We ran DFT (PBE) on Au2Pd(001) surface (I4/mmm) (12.1 Å film) and found that its work function φ is 5.15 eV.